First-principles data

Formula; System; Functional; Remark; Ea for permeation (highest transition state on the easiest route through the glass vs. the free gas) [eV]; Percolation barrier for diffusion through the glass, measured from the deepest site [eV]
amorphous Y2O3; one Ar atom, at one cell's bottleneck, centred 1.89 Å from the nearest atom of the undisturbed glass, closest contact Ar to O 2.43 Å; rev-vdW-DF2 on r2SCAN+rVV10 geometries; "not checked against measurements; a learned potential made the glass; bonds of the glass change; the gas only turns or shifts at the saddle; the barrier is only a lower bound for its path; a lower path may be missing"; 4.02; 2.83